crystal & symmetry & case & theory & remark & result & experiment \\
\hline
In$_2$GeHfO$_7$ & Cm & - & WC & doubtful & hole mass (harmonic mean over directions) 2.246 m_e & - \\
In5PAs4 & R3m & - & r2SCAN+D3(BJ) & doubtful: the gap is so narrow that the bands may be inverted & hole mass (harmonic mean over directions) 0.057 m_e & - \\
HfP$_2$S$_6$ & Fdd2 & +0.5% isotropic strain within the (001) plane & TPSS & - & hole mass (harmonic mean over directions) 1.658 m_e & - \\
ZrPI & - & atomically thin sheet & r2SCAN meta-GGA & doubtful & hole mass (harmonic mean over directions) 0.388 m_e & - \\
ordered AlP$_{0.75}$As$_{0.25}$ & Cm & -1.2% uniaxial deformation along [010] & DFT (PBE) & - & hole mass (harmonic mean over directions) 0.317 m_e; energy relative to the unstrained cell 1.204 meV/atom; uniaxial stress, positive in tension -1.470 GPa & - \\
ordered Ge$_{1.5}$Si$_{1.5}$N$_4$ & R3 & - & DFT (PBEsol) & doubtful & hole mass (harmonic mean over directions) 1.476 m_e & - \\
Pb$_4$Sb$_2$S$_5$Te$_2$ & R$\bar{3}$m & - & r2SCAN meta-GGA & - & hole mass (harmonic mean over directions) 0.140 m_e & - \\
LuYLa$_2$O$_6$ & Pm & +1.5% uniaxial deformation along [100] & DFT (PBE) & doubtful & hole mass (harmonic mean over directions) 3.056 m_e & - \\
Al$_2$CS & R3m & - & PBE+D4 & - & hole mass (harmonic mean over directions) 0.483 m_e & - \\
VTa$_3$O$_{10}$ & Amm2 & - & PBEsol+U & doubtful & hole mass (harmonic mean over directions) 4.276 m_e & - \\
NbCuO$_3$ & R$\bar{3}$c & - & DFT (PBE) & doubtful & hole mass (harmonic mean over directions) 3.511 m_e & - \\
Na3AsS3 & R3c & - & DFT (PBEsol) & - & hole mass (harmonic mean over directions) 1.343 m_e; shear modulus (Hill average) 13.55 GPa; Young's modulus (Hill average) 34.31 GPa; elastic constant C11 52.58 GPa; elastic constant C12 22.28 GPa & - \\
cubic CdKF$_3$ & - & at a pressure of 3 GPa & DFT (PBEsol) & doubtful & hole mass (harmonic mean over directions) 0.926 m_e & - \\
CdBe$_3$S$_2$Te$_2$ & R3m & - & r2SCAN meta-GGA & - & hole mass (harmonic mean over directions) 0.373 m_e & - \\
B1 MgO & - & - & r2SCAN meta-GGA & - & hole mass (harmonic mean over directions) 0.880 m_e & - \\
MnO & R-3m & -1% biaxial strain in the (0001) plane & DFT (PBEsol) & - & hole mass (harmonic mean over directions) 0.698 m_e; largest spin moment on one atom 4.260 μB; energy relative to the unstrained cell 1.904 meV/atom; mean in-plane stress, positive in tension -2.756 GPa & unstrained MnO (NaCl type, rhombohedrally distorted, R-3m): ordered moment = 4.7 μB (for Mn) \\
ordered Mg$_{0.5}$Zn$_{0.5}$F$_2$ & Cmmm & - & DFT-LDA & doubtful & hole mass (harmonic mean over directions) 2.165 m_e & - \\
LaNaGe$_2$O$_6$ & I$\bar{4}$2m & - & WC & doubtful & hole mass (harmonic mean over directions) 1.971 m_e & - \\
SnZrPb$_2$O$_6$ & I4mm & - & vdW-DF-cx & doubtful & hole mass (harmonic mean over directions) 0.970 m_e & - \\
Ti$_2$HfPb$_3$O$_9$ & Pmm2 & - & r2SCAN meta-GGA & doubtful & hole mass (harmonic mean over directions) 0.534 m_e & - \\
TiHfO4 & Cmmm & +1.6% biaxial strain in the (001) plane & DFT (PBE) & - & hole mass (harmonic mean over directions) 2.607 m_e & - \\
CsCl-type RbBr & Pm$\bar{3}$m & +2.25% uniaxial deformation along [110] & DFT (PBE) & doubtful & hole mass (harmonic mean over directions) 1.304 m_e & - \\
CuPbOF & P4/nmm & - & DFT (PBE) & - & hole mass (harmonic mean over directions) 2.869 m_e & - \\
BaSrZr2O6 & Amm2 & +1.5% uniaxial strain along [010] & DFT (PBE) & - & hole mass (harmonic mean over directions) 1.318 m_e & - \\